Calculated properties

crystal & system & functional & remark & shortest bond from adsorbate Ga to surface Mo [Å] & shortest bond from adsorbate C to surface Mo [Å] & shortest bond from adsorbate H to surface Mo [Å] & largest change in Ga-C bond length on adsorption [Å] & largest change in C-H bond length on adsorption [Å] \\
\hline
GaEt3 adsorbed on bare Mo(110) & adsorbed as the whole molecule, 0.89 per square nanometre & r2SCAN+rVV10 & at best metastable, as a reacted form is lower in r2SCAN+rVV10 & 2.69 & 2.60 & 2.08 & 0.065 & 0.045 \\